Simulation summary

HfFeIrAl (F-43m) / MACE-MPA-0 (machine-learned potential) / Hill shear modulus 96.82 GPa / E_Hill 246.6 GPa / single-crystal elastic constant C11 275.9 GPa / single-crystal elastic constant C12 134.1 GPa / single-crystal elastic constant C44 119.3 GPa / ν (Hill average) 0.273
BeCd3S3Te (#160) / DFT-PBEsol / Hill shear modulus 21.73 GPa / E_Hill 58.22 GPa / single-crystal elastic constant C11 90.45 GPa / single-crystal elastic constant C12 42.76 GPa / single-crystal elastic constant C13 43.16 GPa
hafnium cobalt boride HfCo3B (#221) / DFT-PBEsol / Hill shear modulus 114.7 GPa / E_Hill 296.4 GPa / single-crystal elastic constant C11 465.5 GPa / single-crystal elastic constant C12 124.2 GPa / single-crystal elastic constant C44 87.45 GPa / ν (Hill average) 0.292
aluminum gallium nitride AlGaN2 (#8) / DFT-PBEsol / Hill shear modulus 112.9 GPa / E_Hill 284.1 GPa / largest normal-mode wavenumber at the simulation cell's Brillouin-zone center 704.8 cm-1 / energy relative to the composition-weighted average of AlN and GaN in their P63mc forms 5.434 meV per atom / ν (Hill average) 0.258 / hardness (Vickers, empirical estimate) 17.05 GPa
TiSi3O8 (Cmmm) / PET-OMAD-S (machine-learned potential) / Hill shear modulus 172.7 GPa / E_Hill 426.1 GPa / ν (Hill average) 0.234 / longitudinal acoustic velocity (polycrystalline average) 10.81 km/s / transverse sound velocity v_t of the polycrystalline aggregate 6.375 km/s / θ_D from the mean sound velocity 1032 K
AsLa2PZn2 (#12) / PET-OMat-S (machine-learned potential) / Hill shear modulus 42.17 GPa / E_Hill 105.8 GPa / largest normal-mode wavenumber at the simulation cell's Brillouin-zone center 315.4 cm-1 / energy relative to the composition-weighted average of LaZnAs and LaZnP in their P63/mmc forms 4.823 meV per atom / ν (Hill average) 0.254 / longitudinal acoustic velocity (polycrystalline average) 4.445 km/s
O4SiZn2 (#164) / rigid-ion Morse (force field) / Hill shear modulus 54.53 GPa / E_Hill 142.6 GPa / single-crystal elastic constant C11 160.8 GPa / single-crystal elastic constant C12 94.42 GPa / single-crystal elastic constant C13 71.39 GPa / single-crystal elastic constant C33 358.1 GPa
cobalt nickel indium antimonide CoNi2InSb (#156) / PET-OMat-S (machine-learned potential) / Hill shear modulus 48.82 GPa / E_Hill 129.6 GPa / single-crystal elastic constant C11 202.4 GPa / single-crystal elastic constant C12 129.3 GPa / single-crystal elastic constant C13 65.73 GPa / single-crystal elastic constant C33 206.9 GPa
CsF6RbTe (#143) / SevenNet-l3i5 (machine-learned potential) / Hill shear modulus 7.71 GPa / E_Hill 20.36 GPa / single-crystal elastic constant C11 30.93 GPa / single-crystal elastic constant C12 17.34 GPa / single-crystal elastic constant C13 12.75 GPa / single-crystal elastic constant C33 25.35 GPa
V-W-Rh compound VWRh6 (#123) / PET-MAD-S 1.6 (machine-learned potential) / Hill shear modulus 143.3 GPa / E_Hill 360.6 GPa / single-crystal elastic constant C11 460.6 GPa / single-crystal elastic constant C12 112.9 GPa / single-crystal elastic constant C13 176.5 GPa / single-crystal elastic constant C33 388.3 GPa
platinum zinc germanide PtZn2Ge (#194) / PET-OMat-S (machine-learned potential) / Hill shear modulus 20.72 GPa / E_Hill 58.44 GPa / single-crystal elastic constant C11 153.7 GPa / single-crystal elastic constant C12 133.8 GPa / single-crystal elastic constant C13 55.78 GPa / single-crystal elastic constant C33 183.8 GPa
TiSiO4 (I-4m2) / DFT-PBEsol / Hill shear modulus 94.51 GPa / E_Hill 247.8 GPa / single-crystal elastic constant C11 392.1 GPa / single-crystal elastic constant C12 128.2 GPa / single-crystal elastic constant C13 155.3 GPa
Ti-Mo compound Ti3Mo (#74) / EAM (force field) (remark: doubtful: it relaxed to a cell whose proportions differ from the given one's by over 8%) / Hill shear modulus 52.30 GPa / E_Hill 139.1 GPa / ν (Hill average) 0.330 / longitudinal acoustic velocity (polycrystalline average) 5.947 km/s / transverse sound velocity v_t of the polycrystalline aggregate 2.997 km/s / θ_D from the mean sound velocity 388.5 K [measured: Ti0.75Mo0.25 (alloy, bcc (β), Im-3m): Debye temperature 320 K (calorimetric, low-temperature specific heat)]
Pd7Cu (Fm-3m) / PET-OMat-S (machine-learned potential) / Hill shear modulus 38.58 GPa / E_Hill 106.6 GPa / single-crystal elastic constant C11 174.0 GPa / single-crystal elastic constant C12 137.4 GPa / single-crystal elastic constant C44 63.19 GPa / ν (Hill average) 0.381
bismuth tungsten oxide Bi6WO12 (#148) / SevenNet-0 (machine-learned potential) / Hill shear modulus 28.04 GPa / E_Hill 74.33 GPa / single-crystal elastic constant C11 101.0 GPa / single-crystal elastic constant C12 50.23 GPa / single-crystal elastic constant C13 44.36 GPa / single-crystal elastic constant C33 172.2 GPa
niobium tungsten molybdenum boride NbW2MoB4 (#38) / PET-MAD-S 1.6 (machine-learned potential) / Hill shear modulus 172.7 GPa / E_Hill 423.2 GPa / ν (Hill average) 0.226 / longitudinal acoustic velocity (polycrystalline average) 6.434 km/s / transverse sound velocity v_t of the polycrystalline aggregate 3.831 km/s / θ_D from the mean sound velocity 575.2 K